First-principles data

Task: estimate the DFT-HSE06 result for Ge2SiO6 (Ibam).
Answer: calculated band gap 5.9 eV

Q: What does DFT-HSE06 give for Rb3CaP2O8 (C2/m)?
A: The calculated band gap is 0.7 eV.

Q: What does DFT-HSE06 give for Hg3NaRb4F12 (Im-3m)?
A: The calculated band gap is 0.0 eV.

Task: estimate the DFT-HSE06 result for Bi2SmLi3S6 (C2/m) (remark: 4f levels left out).
Answer: calculated band gap 2.7 eV